First-principles data

Task: estimate the r²SCAN+U result for NiCoP$_4$O$_{12}$ (cobalt nickel cyclotetraphosphate) in C2/c, No. 15.
Answer: net magnetic moment μ 0.0 μB per atom

Q: What does r²SCAN give for Cs$_2$TiIBr$_5$ in I4mm, No. 107?
A: The r2SCAN-calculated gap in the absence of spin-orbit effects is 1.33 eV.

Task: estimate the r²SCAN result for YPt2Zn4 in P42/mnm.
Answer: bulk modulus B 122 GPa

Task: estimate the r²SCAN+U shifted to the HSE06 gap result for Sr3Mn2O6 in I4/mmm.
Answer: refractive index in the long-wavelength limit 2.05, electronic part of the relative permittivity (ε$_{el}$) 4.19, n(589 nm) 2.12, long-wavelength birefringence 0.091, birefringence at a wavelength of 589 nm 0.106 and direct optical absorption onset E$_{onset}$ at 1 μm⁻¹ 2.92 eV